DFT results

When PtRh2Sc3 (#123) is calculated with rev-vdW-DF2, the ΔH_f is -1.09 eV atom⁻¹. When Na3ClF2 (P-3m1) is calculated with DFT (PBEsol), the lowest zone-center optical phonon frequency (negative if imaginary) is 105.4 cm-1, the ⟨ε_∞⟩ is 2.199, the n_∞ (orientational average) is 1.483 and the birefringence Δn (n_e − n_o) is -0.025. We ran DFT (PBEsol) on Ga2Cu2ScY (#164) (P = 3 GPa) (remark: without LO-TO splitting) and found that its ω_max(Γ) is 254 cm-1. When AlRu (#166) is calculated with DFT (LDA), the DOS within ~0.4 eV of E_F is 0.754 states/eV per atom. When RbKPdC2 (P3m1) is calculated with hybrid DFT (HSE06), the ΔH_f is -0.05 eV atom⁻¹. We ran MACE-MPA-0 (machine-learned potential) on MoMgBa2O6 (#225) and found that its mean atomic volume is 13.8 Å3/atom. When Ag5Hf (#189) is calculated with hybrid DFT (HSE06), the ΔH_f is 0.07 eV atom⁻¹. When NaGaO2 (R-3m) (on the lattice of CuGaO2) is calculated with DFT (PBEsol), the theoretical electronic band gap is 1.71 eV. When PbSnLi2Br6 (#6) is calculated with SevenNet-0 (machine-learned potential), the largest normal-mode wavenumber at the simulation cell's Brillouin-zone center is 315.2 cm-1 and the mixing energy relative to LiSnBr3 and LiPbBr3 in the P21/m structure is -0.133 meV per atom. We ran DFT (PBEsol) on TlHHfF6 (#1) (remark: without LO-TO splitting) and found that its ω_max(Γ) is 1570 cm-1. When ordered Cd0.6Hg0.4Te (#44) is calculated with DFT (r2SCAN), the mean atomic volume is 35.3 Å3/atom. We ran DFT (PBEsol) on NaBTiO4 (#82) and found that its ΔH_f is -2.64 eV atom⁻¹.